First-principles data

* Nb5C4N [R-3m]: MACE-MPA-0 (machine-learned potential) volume 11.3 Å³/atom